First-principles data

ωB97X-D3(BJ) run on gaseous CoCl(tmeda), name: chloro(tetramethylethylenediamine)cobalt finished: zero-point energy = 6.215 eV